Σ19(331) boundary in cobalt with phosphorus replacing the host atom at the spacious site
functional: PET-OMATPES (a learned potential)
GB segregation energy E<sub>seg</sub> per defect: -0.476 eV
boundary energy γ: 0.814 J m-2
excess volume V<sub>ex</sub>: 0.955 angstrom

a (10-11) grain boundary in Ru with C in hole 2 and C for its roomy atom, in a 3-fold cell
functional: LDA (SIESTA, unrelaxed, minimal basis)
specific resistance γ<sub>R</sub>: 0.3788 fΩ m²